Computed values

With PET-OMat-S (machine-learned potential), we obtain for Ni3AgCu2Sn2 in Pmm2 a B0 of 125 GPa. Calculations on Hf2NbCN2 in Immm with DFT (PBE) yield a N(E) within ~0.2 eV of EF of 0.309 states/eV per atom.